First-principles data

Crystal  System  Functional  Remark  net number of Mo atoms deposited per unit area per cycle at 200 °C [atoms/nm²]  net number of Mo atoms deposited per unit area per cycle at 300 °C [atoms/nm²]  net number of Mo atoms deposited per unit area per cycle at 400 °C [atoms/nm²]
thermal ALD of Mo on Mo(110) from MoO2Br2, then B2H6  doses: 10 Pa for 2 s then 100 Pa for 10 s, with 5 s purges  a mean-field microkinetic model on rev-vdW-DF2 (worse than guessing on published processes)  this model missed its lab check; saturation is unsure, as dense layers rebuild the surface; no growth of Mo, with solid B favoured; that may be false, as this functional puts deposition too far uphill  0.00  0.00  0.00